At the DFT-LDA level, Sb4SeTe5 (space group Imm2) (remark: doubtful: the cells may differ in a second way, such as a distortion that only some of them made, so their differences needn't come from the stated change) shows a N(E) within ~0.4 eV of EF of 0.592 states/eV per atom. According to r2SCAN meta-GGA, a nitrogen atom occupying a carbon lattice site (next to 6 Ti) in titanium tungsten aluminum carbide (Ti2W2AlC3) (space group P-6m2) (16.7% N) has a N(E) within ~0.4 eV of EF of 0.502 states/eV per atom. At the TM level, a calcium atom occupying a magnesium lattice site in magnesium ruthenium iridium germanide (MgRuIrGe) (space group F-43m) (1 in 8) shows a N(E) within ~0.4 eV of EF of 0.459 states/eV per atom. According to r2SCAN meta-GGA, a lead atom occupying a tin lattice site in intermetallic La2YSn (space group P4/mmm) (25% Pb) has a N(E) within ~0.4 eV of EF of 1.165 states/eV per atom. According to DFT (PBEsol), a neutral Sc-on-Zr antisite in Sc4ZrCu5 (space group P4/mmm) (40-atom cell) has a N(E) within ~0.4 eV of EF of 0.900 states/eV per atom. According to BLYP, a platinum atom occupying a nickel lattice site in palladium cobalt nickel germanide (PdCo2NiGe2) (space group P3m1) (1 in 6) has a N(E) within ~0.4 eV of EF of 0.786 states/eV per atom, a degree of spin polarisation around EF of -5.48 % and a maximum site-projected spin moment of 0.219 Bohr magnetons. At the HLE17 level, a germanium atom occupying a gallium lattice site in intermetallic Mg9InGa2 (space group P4/mmm) (12.5% Ge) shows a N(E) within ~0.4 eV of EF of 0.391 states/eV per atom. At the DFT (PBEsol) level, a neutral niobium vacancy defect in titanium niobium aluminum carbide (Ti3Nb2Al2C3) (space group R-3m) (40-atom cell) shows a N(E) within ~0.4 eV of EF of 0.414 states/eV per atom. At the BLYP level, Cd substituting for In (site 1 of 5) in Cu11In9 (space group P2/m) (1 in 18) shows a N(E) within ~0.4 eV of EF of 0.259 states/eV per atom. According to DFT-LDA, a lanthanum atom occupying a uranium lattice site (next to 2 Fe and 12 Si) in uranium iron silicide (U3Fe2Si7) (space group P2/m) (1 in 6) has a N(E) within ~0.4 eV of EF of 1.432 states/eV per atom, a degree of spin polarisation around EF of 41.93 %, a total magnetic moment per cell of 5.491 Bohr magnetons and a maximum site-projected spin moment of 1.339 Bohr magnetons. At the HSE06 hybrid DFT level, a neutral Sr vacancy in SrIrGe3 (space group I4mm) (25-atom cell) shows a N(E) within ~0.4 eV of EF of 0.376 states/eV per atom. At the rMS-RPBEl level, intermetallic Pt3Al (space group I4/mcm) (remark: doubtful) shows a N(E) within ~0.4 eV of EF of 0.546 states/eV per atom. According to DFT (PBEsol), a neutral gold vacancy defect (site 1 of 4) in gold indium antimonide (Au4In3Sb3) (space group P3m1) (30-atom cell) has a N(E) within ~0.4 eV of EF of 0.380 states/eV per atom. According to DFT (PBEsol), a neutral Zr vacancy in ZrTa4C5 (space group I4/mmm) (50-atom cell) has a N(E) within ~0.4 eV of EF of 0.288 states/eV per atom. At the DFT (PBEsol) level, an yttrium atom occupying a niobium lattice site in cubic Nb3Sn (1 in 24) shows a N(E) within ~0.4 eV of EF of 1.129 states/eV per atom. According to DFT (PBEsol), a hafnium atom occupying an yttrium lattice site in yttrium aluminum germanide (YAlGe) (space group I4/mmm) (1 in 10) has a N(E) within ~0.4 eV of EF of 0.420 states/eV per atom. At the HSE06 hybrid DFT level, zirconium iron nickel silicide (ZrFeNiSi2) (space group I-4m2) shows a N(E) within ~0.4 eV of EF of 0.322 states/eV per atom. According to r2SCAN meta-GGA, intermetallic Au2Cu4Sn3Bi3 (space group P3m1) has a N(E) within ~0.4 eV of EF of 0.405 states/eV per atom. At the r2SCAN meta-GGA level, a neutral Ga interstitial in SrAg2InGa (space group Imm2) (25-atom cell) shows a N(E) within ~0.4 eV of EF of 0.380 states/eV per atom. At the DFT (PBEsol) level, a nickel atom occupying a rhodium lattice site in lanthanum rhodium antimonide (LaRhSb2) (space group C2/m) (1 in 8) shows a N(E) within ~0.4 eV of EF of 0.656 states/eV per atom. According to HSE06 hybrid DFT, a neutral Cu-on-Y antisite in Y2CuSe (space group R-3m) (28-atom cell) has a N(E) within ~0.4 eV of EF of 0.570 states/eV per atom. According to r²SCAN+SOC, a chlorine atom occupying a tellurium lattice site in Cu2HgGeSe2Te2 (space group C2) (1 in 8) has a N(E) within ~0.4 eV of EF of 0.286 states/eV per atom. At the r²SCAN+SOC level, a neutral Ca-on-La antisite in BaCa2LaNi (space group P4/mmm) (30-atom cell) shows a N(E) within ~0.4 eV of EF of 0.896 states/eV per atom. At the DFT (PBEsol) level, a nickel atom occupying an iron lattice site in manganese iron zinc nitride (MnFe2ZnN) (space group P4/mmm) (1 in 12) shows a N(E) within ~0.4 eV of EF of 0.845 states/eV per atom, a degree of spin polarisation around EF of -16.08 %, a total magnetic moment per cell of 22.52 Bohr magnetons and a maximum site-projected spin moment of 1.435 Bohr magnetons. At the r2SCAN meta-GGA level, a neutral palladium vacancy defect (site 4 of 4) in intermetallic Hf2Pd9Bi (space group P4/mmm) (24-atom cell) shows a N(E) within ~0.4 eV of EF of 0.340 states/eV per atom. According to r2SCAN meta-GGA, intermetallic Sc2Co3Pt (space group P6_3/mmc) has a N(E) within ~0.4 eV of EF of 0.666 states/eV per atom, a degree of spin polarisation around EF of -34.24 % and a maximum site-projected spin moment of 1.507 Bohr magnetons. At the r2SCAN meta-GGA level, a europium atom occupying a strontium lattice site in intermetallic Sr2CaAg2 (space group P4/mbm) (1 in 12) shows a N(E) within ~0.4 eV of EF of 0.735 states/eV per atom, a degree of spin polarisation around EF of 14.87 %, a total magnetic moment per cell of 7.623 Bohr magnetons and a maximum site-projected spin moment of 7.025 Bohr magnetons. At the r2SCAN meta-GGA level, intermetallic Fe13InGa2 (space group Amm2) shows a N(E) within ~0.4 eV of EF of 0.527 states/eV per atom, a degree of spin polarisation around EF of -42.01 %, a maximum site-projected spin moment of 2.764 Bohr magnetons and an E_mix (ref. Fe13Ga3 and Fe13In3, both Amm2) of 16.14 meV per atom. At the HSE06 hybrid DFT level, a neutral Ge vacancy (6-fold site) in SrNiGe3 (space group I4mm) (25-atom cell) shows a N(E) within ~0.4 eV of EF of 0.305 states/eV per atom. According to r2SCAN meta-GGA, a neutral Mo vacancy (site 1 of 2) in TaNbMo4P6 (space group P-6m2) (48-atom cell) has a N(E) within ~0.4 eV of EF of 0.408 states/eV per atom. At the DFT (PBEsol) level, sodium strontium tantalum oxide (NaSr2Ta3O9) (space group P-3m1) shows a N(E) within ~0.4 eV of EF of 0.188 states/eV per atom. At the HISS level, a vanadium atom occupying a chromium lattice site in intermetallic Cr4Ga (space group I4/m) (8.33% V) (remark: doubtful: the average over energy may be far from the value at the Fermi level itself, and can even change the other way) shows a N(E) within ~0.4 eV of EF of 0.368 states/eV per atom.